Calculated properties

When Mo3Ni (space group Pm-3n) is calculated with LDA, the electronic DOS in a window of about ±0.4 eV centered on the Fermi energy is 1.065 states/eV per atom.

We ran r²SCAN on Bi₃In₄Sb (space group I4mm) (remark: doubtful: it relaxed to a cell whose proportions differ from the given one's by over 8%) and found that its electronic DOS in a window of about ±0.4 eV centered on the Fermi energy is 0.323 states/eV per atom, its highest Γ-point phonon frequency of the simulation cell is 146.6 cm⁻¹ and its E_mix (ref. InBi and InSb, both P4/nmm) is 1.067 meV per atom.

We ran HSE06 on Nb5VAl2 (space group I4/mmm) and found that its electronic DOS in a window of about ±0.4 eV centered on the Fermi energy is 0.518 states/eV per atom, its Hill shear modulus is 46.82 GPa, its polycrystalline Young's modulus (Hill) is 128.4 GPa, its highest Γ-point phonon frequency of the simulation cell is 322.5 cm⁻¹, its E_mix (ref. V₃Al and Nb₃Al, both P4/mmm) is 21.68 meV per atom and its Poisson's ratio (Voigt–Reuss–Hill average) is 0.371.

When Al₂As₃In₂P (space group C2/m) is calculated with r2SCAN+SOC, the electronic DOS in a window of about ±0.4 eV centered on the Fermi energy is 0.386 states/eV per atom and the E_mix (ref. In₄PAs₃ and Al₄PAs₃, both C2/m) is 30.23 meV per atom.